NiAs-type MoN [P63/mmc], +1.5% uniaxial strain along [0001]; PBEsol (remark: doubtful); strain-induced change in total energy 4.330 meV atom⁻¹
WS2 [P63/mmc, No. 194], (0001) plane strained biaxially by +3%; PET-MAD-S 1.6+D3(BJ) (machine-learned potential); strain-induced change in total energy 32.99 meV atom⁻¹; average in-plane stress (tensile positive) 9.464 GPa
TaNbSe2S2I4, atomically thin sheet, +0.75% in-plane uniaxial strain perpendicular to the shortest lattice vector; PET-OMAD-S (machine-learned potential); strain-induced change in total energy 0.216 meV atom⁻¹; uniaxial stress (tension positive) 0.259 N/m
HfTi4C2N3 [Imm2], +1% biaxial strain in the (001) plane; PET-OMat-S (machine-learned potential); strain-induced change in total energy 3.588 meV atom⁻¹; average in-plane stress (tensile positive) 5.475 GPa
cuprite-type Ag2O, (001) plane strained biaxially by +0.8%; LDA; strain-induced change in total energy -0.050 meV atom⁻¹; average in-plane stress (tensile positive) -0.015 GPa
AuCoAs2 [P-3m1], +3% biaxial strain in the (10-10) plane; LAK (remark: doubtful: the cell's symmetry or starting geometry may have kept it from a lower structure); strain-induced change in total energy 0.564 meV atom⁻¹
rutile HfO2, (001) plane strained biaxially by +1.5%; PET-OMat-S (machine-learned potential); strain-induced change in total energy 6.270 meV atom⁻¹; average in-plane stress (tensile positive) 5.157 GPa
CdCl2 [R-3m, No. 166], +1.5% uniaxial deformation along [1-100]; LDA; strain-induced change in total energy 0.813 meV atom⁻¹; uniaxial stress (+ tensile, − compressive) 0.743 GPa